PBE+D3(BJ) predicts that trigonal In2Ga2S2TeSe (No. 157) has a mixing energy relative to InGaSSe and InGaSTe in the P-6m2 structure of 0.732 meV/atom.